DFT results

Zn4MnSe4Te [I-4], in the Cd4MnSe4Te lattice / PET-OMat-S (machine-learned potential) / C44: 20.50 GPa / isotropic Poisson ratio (VRH): 0.166 / longitudinal acoustic velocity (polycrystalline average): 3.246 km s⁻¹ / transverse elastic wave velocity in the polycrystal: 2.054 km s⁻¹ / Debye temperature derived from elastic moduli: 216.3 K
SnCd3STe3 [P3m1] / PET-OMat-S (machine-learned potential) / C44: 10.04 GPa / isotropic Poisson ratio (VRH): 0.346 / longitudinal acoustic velocity (polycrystalline average): 2.916 km s⁻¹ / transverse elastic wave velocity in the polycrystal: 1.414 km s⁻¹ / Debye temperature derived from elastic moduli: 144.3 K
scandium hafnium phosphide ScHfP2 [P4/mmm] / PET-OMAD-S (machine-learned potential) / C44: 44.32 GPa / isotropic Poisson ratio (VRH): 0.265 / longitudinal acoustic velocity (polycrystalline average): 5.772 km s⁻¹ / transverse elastic wave velocity in the polycrystal: 3.262 km s⁻¹ / Debye temperature derived from elastic moduli: 415.2 K
CsCl-type ThBi / PBEsol / C44: 38.45 GPa / isotropic Poisson ratio (VRH): 0.331 / longitudinal acoustic velocity (polycrystalline average): 3.150 km s⁻¹ / transverse elastic wave velocity in the polycrystal: 1.583 km s⁻¹ / Debye temperature derived from elastic moduli: 171.4 K
yttrium gallium tin nitride Y2Ga2Sn2N [I4/mmm] / PET-MAD-S 1.6 (machine-learned potential) / C44: 16.74 GPa / isotropic Poisson ratio (VRH): 0.287 / longitudinal acoustic velocity (polycrystalline average): 3.997 km s⁻¹ / transverse elastic wave velocity in the polycrystal: 2.183 km s⁻¹ / Debye temperature derived from elastic moduli: 262.3 K
IrMn8 intermetallic [I4/mmm] / SevenNet-l3i5 (machine-learned potential) (remark: not the ground state) / C44: 146.6 GPa / isotropic Poisson ratio (VRH): 0.373 / longitudinal acoustic velocity (polycrystalline average): 6.764 km s⁻¹ / transverse elastic wave velocity in the polycrystal: 3.040 km s⁻¹ / Debye temperature derived from elastic moduli: 450.1 K
FeCo9Pd2 [P3m1], on the lattice of FeCo9Ni2 / PET-OMat-S (machine-learned potential) / C44: 92.73 GPa / isotropic Poisson ratio (VRH): 0.232 / longitudinal acoustic velocity (polycrystalline average): 5.833 km s⁻¹ / transverse elastic wave velocity in the polycrystal: 3.446 km s⁻¹ / Debye temperature derived from elastic moduli: 513.3 K
LaNiGe [P63/mmc] / MACE-MPA-0 (machine-learned potential) / C44: 24.43 GPa / isotropic Poisson ratio (VRH): 0.367 / longitudinal acoustic velocity (polycrystalline average): 3.842 km s⁻¹ / transverse elastic wave velocity in the polycrystal: 1.760 km s⁻¹ / Debye temperature derived from elastic moduli: 212.2 K
lithium cadmium gallium sulfide LiCd2GaS4 [I-42m] / MACE-MPA-0+D3(BJ) (machine-learned potential) / C44: 28.48 GPa / isotropic Poisson ratio (VRH): 0.338 / longitudinal acoustic velocity (polycrystalline average): 4.355 km s⁻¹ / transverse elastic wave velocity in the polycrystal: 2.153 km s⁻¹ / Debye temperature derived from elastic moduli: 255.4 K
Ag8Al intermetallic [I4/mmm] / PBEsol / C44: 52.63 GPa / isotropic Poisson ratio (VRH): 0.370 / longitudinal acoustic velocity (polycrystalline average): 4.070 km s⁻¹ / transverse elastic wave velocity in the polycrystal: 1.848 km s⁻¹ / Debye temperature derived from elastic moduli: 243.8 K
Sc2Cu intermetallic [I4/mmm] / PET-OMat-S (machine-learned potential) / C44: 45.37 GPa / isotropic Poisson ratio (VRH): 0.295 / longitudinal acoustic velocity (polycrystalline average): 5.000 km s⁻¹ / transverse elastic wave velocity in the polycrystal: 2.695 km s⁻¹ / Debye temperature derived from elastic moduli: 330.6 K
CaAg2Ga3 intermetallic [P6/mmm] / PET-OMAD-S (machine-learned potential) / C44: 28.08 GPa / isotropic Poisson ratio (VRH): 0.292 / longitudinal acoustic velocity (polycrystalline average): 4.046 km s⁻¹ / transverse elastic wave velocity in the polycrystal: 2.191 km s⁻¹ / Debye temperature derived from elastic moduli: 274.1 K